SiH2(NMe2)2 adsorbed on Ru(0001), with a quarter layer of O in hcp hollows (2×2), coverage 0.99 per nm², intact
functional: r2SCAN+rVV10
remark: at best metastable, as a reacted form is lower in r2SCAN+rVV10; a bond of the surface opens
Q_Bader(adsorbate), net: 0.61 e
adsorption-induced work function change: -0.95 eV